melt-quenched amorphous InGaZnO4 (quench rate 270 K/ps), O atom (bonded to 1 In and 1 Ga; to 1 In and 2 Ga without the defect; 2.62 Å from the defect) at an O vacancy (charge +2; the missing O was bonded to 2 In and 1 Ga; nearest metals In at 2.6 Å, In at 2.6 Å, Zn at 2.8 Å, In at 2.9 Å and Ga at 3.1 Å)
functional: LAK on r²SCAN geometries
remark: such values missed their lab check; a learned potential made the glass
¹⁷O QCC (C_Q): 4.28 MHz